{"compound": "silicon (100) surface (2×1) whose dimers each carry one hydrogen atom and one OH group, with all the groups on the same side of the row", "system": "surface Si atom (bonded to O and Si, and to 2 F and N of the adsorbate; 0.4 Å below the adsorbate-free surface's top heavy atom) beside reacted NF3 (split into N (on Si) and 3 × F (on Si)), surface concentration Γ = 0.85 nm⁻²", "method": "r2SCAN ΔSCF on r2SCAN+rVV10 geometries", "remark": "other products may be lower", "core-level Si 2p3/2 binding energy (from the vacuum level of the adsorbate-free surface, calibrated to one measured line) [eV]": 106.31, "core-level Si 2p3/2 binding-energy shift (relative to the substrate's own line) [eV]": 2.74, "initial-state part of the Si 2p3/2 shift (relative to the substrate's own line) [eV]": 1.36, "final-state (screening) part of the Si 2p3/2 shift (relative to the substrate's own line) [eV]": 1.38}
{"compound": "α-cristobalite SiO₂(101) surface with 4.9 single silanol groups per nm²", "system": "Si atom (in C2H6NSi; bonded to H, N and C, and to O of the surface) of the adsorbed product of the step O-SiH(NMe2)2* → O-SiH(NMeCH2)* + HNMe2 (earlier: SiH(NMe2)3 binds at O-H and loses NMe2 as HNMe2), surface concentration Γ = 0.61 nm⁻²", "method": "PBEsol ΔSCF on r2SCAN+rVV10 geometries", "remark": "its lab check passed, but had no case like this; the product may have lower forms", "core-level Si 2p3/2 binding energy (from the vacuum level of the adsorbate-free surface, calibrated to one measured line) [eV]": 107.45, "core-level Si 2p3/2 binding-energy shift (relative to the substrate's own line) [eV]": -0.96}